DFT results

We ran DFT-PBEsol on Mg$_3$Cd$_2$ZnS$_6$ (P$\bar{4}$m2) and found that its ΔE$_f$ is -1.1 eV atom⁻¹.
We ran DFT-r2SCAN on Hg$_2$SSe (P3m1) and found that its ΔE$_f$ is -0.2 eV atom⁻¹.
We ran MACE-MPA-0 (machine-learned potential) on Hf3Ti3Ir2 (R32) (remark: doubtful: it relaxed to a cell whose proportions differ from the given one's by over 8%) and found that its ΔE$_f$ is -0.5 eV atom⁻¹.
When V3CP (Cmcm) is calculated with r2SCAN-L (remark: doubtful: it includes the strain energy of another functional's geometry), the ΔE$_f$ is -0.7 eV atom⁻¹.
We ran MACE-MPA-0 (machine-learned potential) on MnCo2Pb (Fm-3m) and found that its ΔE$_f$ is 0.2 eV atom⁻¹.
When Sn$_9$Ge$_3$Si$_8$ (C2) is calculated with PET-MAD-S 1.6+D3(BJ) (machine-learned potential), the ΔE$_f$ is 0.1 eV atom⁻¹.
We ran RPA@PBEsol on MnIn (P4/mmm) (remark: doubtful: it includes the strain energy of another functional's geometry) and found that its ΔE$_f$ is 0.1 eV atom⁻¹.
When BaAgAlGa$_2$ (Imm2) is calculated with DFT-PBEsol, the ΔE$_f$ is -0.4 eV atom⁻¹.
We ran DFT-HSE06 on MgAlBr6 (Fm-3m) (remark: doubtful: it includes the strain energy of another functional's geometry) and found that its ΔE$_f$ is -0.9 eV atom⁻¹.
When Ca$_6$NAsBi$_2$ (Fm$\bar{3}$m) is calculated with vdW-DF-C09 (remark: doubtful: it includes the strain energy of another functional's geometry), the ΔE$_f$ is -1.2 eV atom⁻¹.
When PbHgSeTe (P3m1) is calculated with PBEsol+D3(BJ) (remark: doubtful: it includes the strain energy of another functional's geometry), the ΔE$_f$ is 0.0 eV atom⁻¹.
We ran optB88-vdW on MgGaAlSe$_2$TeS (P1) (remark: doubtful: it includes the strain energy of another functional's geometry) and found that its ΔE$_f$ is -0.9 eV atom⁻¹.
We ran DFT (LDA) on antimony sesquioxide (R$\bar{3}$c) (remark: doubtful: it includes the strain energy of another functional's geometry) and found that its ΔE$_f$ is -1.4 eV atom⁻¹. In the lab, Sb4O6 (senarmontite, Fd-3m) shows a formation enthalpy of -344.3 kcal/mol (298 K).
We ran r2SCAN+rVV10 on CoAsS3 (C2/m) and found that its ΔE$_f$ is -0.3 eV atom⁻¹.
When lithium hexafluorostannate (P312) is calculated with DFT-PBEsol, the ΔE$_f$ is -2.7 eV atom⁻¹.
We ran DFT-PBEsol on Rh$_2$AgGe (Pm$\bar{3}$m) and found that its ΔE$_f$ is -0.2 eV atom⁻¹.